HISS gives the (100) surface of RuCoNi in C2/m (15.7 Å film) a theoretical VBM–CBM gap of 0.0 eV.
HSE06 gives IrV₁₁ in Immm a theoretical VBM–CBM gap of 0.0 eV.
HSE06 gives HfMgSc₂ in R-3m a theoretical VBM–CBM gap of 0.0 eV.
optB88-vdW predicts that the (001) facet of epsilon-Au₃In (5.1 Å thick) has a theoretical VBM–CBM gap of 0.0 eV.
HSEsol predicts that a (100) film of MgZrSb (about 11 Å thick (on the ordered crystal's own axes)) has a theoretical VBM–CBM gap of 0.0 eV.
BEEF-vdW predicts that Ag₅BaGa₂ in Immm has a theoretical VBM–CBM gap of 0.0 eV.
PBEsol predicts that Cu₂Hf₂In₂SSe₅ in Pm (remark: doubtful: the gap is so narrow that the bands may be crossed or inverted) has a theoretical VBM–CBM gap of 0.1 eV.
HSE06 predicts that a slab cut parallel to the (010) plane of GaGe₃Ti₂ (thickness: approx. 11 Å, indexing: ordered cell, substitution: Nb for outermost Ti) has a theoretical VBM–CBM gap of 0.0 eV.